P-4m2 GaAlAs2 with 6.8×10²⁰ Mg atoms/cm³ occupying 6.25% of the Ga positions, chemically ordered alloy, periodic neutral impurities, r2SCAN lattice of the undoped host, spin-orbit coupling neglected; LAK on r²SCAN geometries (remark: the same calculation in HSE06 missed its lab check); doping-induced increase in optical bandgap: 0.256 eV; hole effective mass from the plasma frequency: 0.525 m₀; bare plasma energy: 1.34 eV